{"formula": "ordered Mg0.875Zn0.125O", "sg": "P2/m, monoclinic", "case": "As_O (site 4 of 4), substituted fraction x = 1/16", "xc": "DFT-r2SCAN", "a [Å]": 5.256, "unit-cell parameter b [Å]": 3.045, "unit cell dimension c [Å]": 10.21, "mean dopant–neighbour distance over the 6 closest atoms [Å]": 2.356, "atomic volume change ΔΩ/Ω0 [%]": 8.076}
{"formula": "Al2Ga2CO4", "sg": "Cc, monoclinic", "xc": "DFT-PBEsol", "mass per unit volume [g/cm3]": 3.820, "average nearest-neighbour interatomic distance [Å]": 1.825, "a [Å]": 5.856, "unit-cell parameter b [Å]": 8.646, "unit cell dimension c [Å]": 9.253, "angle β between the conventional lattice vectors a and c [deg]": 90.59}
{"formula": "TiZrNTe2", "case": "sheet", "xc": "r2SCAN+D3(BJ)", "remark": "doubtful", "work function φ [eV]": 4.53}
{"formula": "(010) MgCdZn2O4 surface", "sg": "Amm2, orthorhombic", "case": "4.0-Å-thick slab", "xc": "revPBE", "work function φ [eV]": 5.49}
{"formula": "(110) B2 cobalt aluminide surface", "sg": "Pm-3m, cubic", "case": "10.0-Å-thick slab", "xc": "LDA (VWN)", "remark": "doubtful: it includes the strain energy of another functional's geometry", "γ_surf [J/m^2]": 2.56}
{"formula": "(110) zinc-blende gallium phosphide surface", "sg": "F-43m, cubic", "case": "9.6-Å-thick slab", "xc": "DFT-r2SCAN", "valence band maximum below the vacuum level [eV]": 5.56, "experimental value": "ionisation energy 5.98 eV (single crystal, (110) face, 1x1 surface)"}
{"formula": "ordered Hf0.125Zr0.875N", "sg": "I4/mmm, tetragonal", "case": "Sn_Zr (site 3 of 3), x_Sn = 14.3%", "xc": "DFT-PBE", "DOS within ~0.4 eV of EF [states/eV per atom]": 0.317}
{"formula": "tetragonal WO3", "sg": "P4/ncc", "case": "(100) surface, 5.3 Å film", "xc": "DFT-PBEsol", "valence band maximum below the vacuum level [eV]": 8.38}
{"formula": "GeNiSi", "case": "thin (110)-oriented layer, ca. 8 Å thick, outermost silicon exchanged for titanium", "xc": "AM05", "computed bandgap energy [eV]": 0.00}
{"formula": "(100) ordered Zr0.5Hf0.5O2 surface", "sg": "I-4m2, tetragonal", "case": "6.0-Å-thick slab", "xc": "revPBE", "valence band maximum below the vacuum level [eV]": 6.22}
{"formula": "YInN2", "sg": "I41/amd, tetragonal", "xc": "LAK", "computed Eg^dir [eV]": 2.253}
{"formula": "InGaZnO4", "sg": "R3m", "case": "Cd substituting for Ga, 1 in 4", "xc": "DFT-r2SCAN", "remark": "doubtful: it includes the strain energy of another functional's geometry", "substitution energy [eV]": 4.07}
{"formula": "(11-20) PbCdSSe surface", "sg": "R3m, rhombohedral", "case": "4.0-Å-thick slab", "xc": "HSE06@PBE", "computed Eg^dir [eV]": 2.908}
{"formula": "aluminum nitride", "case": "Ge_Al in a sheet, substituted fraction x = 1/16", "xc": "DFT (LDA)", "substitution energy [eV]": 3.43}
{"formula": "HfZrSeSTe2", "case": "freestanding sheet", "xc": "DFT-PBE", "remark": "doubtful: it includes the strain energy of another functional's geometry", "alloy formation energy referenced to the corresponding HfZrSe2Te2 and HfZrS2Te2 sheets [meV/atom]": 1.665}
{"formula": "(11-20) delafossite CuYO2 surface", "sg": "R-3m, rhombohedral", "case": "7.0-Å-thick slab", "xc": "DFT-PBE", "valence band maximum below the vacuum level [eV]": 4.15}
{"formula": "(010) ordered Sn0.5Si0.5O2 surface", "sg": "Cmmm, orthorhombic", "case": "6.5-Å-thick slab", "xc": "DFT-r2SCAN", "computed Eg^dir [eV]": 2.048}
{"formula": "YInAlN3", "sg": "Cm", "xc": "DFT (LDA)", "remark": "doubtful: it includes the strain energy of another functional's geometry", "formation energy per atom [eV atom⁻¹]": -1.15}
{"formula": "MoSeTe", "sg": "P63mc, hexagonal", "case": "freestanding sheet, N = 2 layers", "xc": "DFT (LDA)", "remark": "doubtful", "electron affinity [eV]": 3.63}
{"formula": "(100) Ti3NbN4 surface", "sg": "I4/mmm, tetragonal", "case": "4.3-Å-thick slab", "xc": "DFT-PBE", "average nearest-neighbour interatomic distance [Å]": 2.084, "vertical distance between the film's topmost and bottommost nuclei [Å]": 2.426, "minimum interatomic distance [Å]": 2.069}
{"formula": "(11-20) CsRbTiF6 surface", "sg": "P3m1, trigonal", "case": "9.1-Å-thick slab", "xc": "DFT-PBE", "electron affinity [eV]": 3.43}
{"formula": "MoVS2Se2", "sg": "P3m1, trigonal", "case": "P_Se (next to 3 Mo), substituted fraction x = 1/8", "xc": "PBE+D3(BJ)", "a [Å]": 3.216, "unit cell dimension c [Å]": 11.95, "mean dopant–neighbour distance over the 3 closest atoms [Å]": 2.419, "atomic volume change ΔΩ/Ω0 [%]": -1.906}
{"formula": "La2LuScO6", "sg": "Pm, monoclinic", "xc": "MACE-MPA-0 (machine-learned potential)", "compression modulus [GPa]": 85}
{"formula": "aluminum", "sg": "I4/mmm, tetragonal", "xc": "DFT-r2SCAN", "compression modulus [GPa]": 92, "experimental value": "Al (Fm-3m): bulk modulus 75 GPa (pure, soft)"}
{"formula": "(010) RhCo2 surface", "sg": "Immm, orthorhombic", "case": "7.2-Å-thick slab", "xc": "DFT (LDA)", "net magnetization [μ_B/atom]": 1.42}
{"formula": "H2PbFe2As2O10", "sg": "C2/m, monoclinic", "xc": "revPBE", "remark": "not the ground state", "highest spin magnetic moment among all atomic sites [μ_B]": 4.059}
{"formula": "(010) B3SbAs2 surface", "sg": "Imm2, orthorhombic", "case": "20.9-Å-thick slab", "xc": "SCAN", "electron affinity [eV]": 4.68}
{"formula": "W2Mo2Se5Te3", "sg": "P3m1", "case": "S substituting for Se (site 4 of 5), 1 in 15", "xc": "rev-vdW-DF2", "remark": "doubtful", "unit cell dimension c [Å]": 26.86}
{"formula": "(10-10) vanadium nitride surface", "sg": "P63/mmc, hexagonal", "case": "9.5-Å-thick slab", "xc": "DFT-PBEsol", "DOS within ~0.2 eV of EF [states/eV per atom]": 0.614}
{"formula": "(010) GeSi2 surface", "sg": "Imma, orthorhombic", "case": "slab thickness 11.7 Å, H-passivated", "xc": "DFT-PBE", "valence band maximum below the vacuum level [eV]": 4.45}
{"formula": "(11-20) wurtzite cadmium selenide surface", "sg": "P63mc, hexagonal", "case": "8.6-Å-thick slab", "xc": "DFT-HSE06", "computed Eg^dir [eV]": 2.501, "experimental value": "bulk CdSe (α, P63mc): band gap 1.74 eV (298 K)"}
{"formula": "(001) alpha-molybdenum disilicide surface", "sg": "I4/mmm, tetragonal", "case": "7.8-Å-thick slab", "xc": "DFT-PBEsol", "work function φ [eV]": 4.47, "experimental value": "MoSi2 (I4/mmm): work function 4.5 eV (approximate mid-value of reported values)"}